DFT results

intermediate in the aqueous cleavage of the Ga-O bond of Ga(OH)2(H2O)-OIn(OH)2(H2O) (a cluster model of an oxide of In, Ga, Zn or Sn, such as IGZO or ITO) by HCl, 3 further explicit waters, etchant at 1 mol/L, its parts already together, a path on which the metal first binds the new group; at this point: with the bond whole and a new group other than water on the metal by B3LYP-D4/C-PCM => Ga–O distance to the leaving group 1.887 Å, new Ga–Cl bond length 2.224 Å, ∠(new ligand–central atom–leaving group) 107 °
initial intermediate in aqueous-phase Ga–O bond breaking by H3PO4 in the GaF2(H2O)–OGa(OH)2(H2O) cluster model of Ga2O3, 3 further explicit waters, etchant at 1 mol/L, a path on which the metal first binds the new group; at this point: with the bond whole and a new group other than water on the metal by B3LYP-D4/C-PCM => Ga–O distance to the leaving group 1.962 Å
intermediate in the aqueous cleavage of the Ga-O bond of Ga(OH)2(H2O)-OSn(OH)3 (a cluster model of an oxide of In, Ga, Zn or Sn, such as IGZO or ITO) by HF with H3O⁺, 3 further explicit waters, etchant at 1 mol/L, its parts already together, a path on which the metal first binds the new group; at this point: with the bond whole and a new group other than water on the metal by B3LYP-D4/C-PCM => Ga–O distance to the leaving group 1.924 Å, new Ga–F bond length 1.813 Å, ∠(new ligand–central atom–leaving group) 133 °
second saddle point on the path by which HF and H3O⁺ together cleave the Ga–O bond of the Ga2O3 model compound Ga(OH)F(H2O)-OGa(OH)2(H2O) in water, 3 further explicit waters, etchant at 1 mol/L, its parts already together, a path on which the metal first binds the new group; at this point: Ga-O breaks and H transfer by B3LYP-D4/C-PCM => Ga–O distance to the leaving group 2.451 Å, absolute value of the imaginary frequency 240 cm⁻¹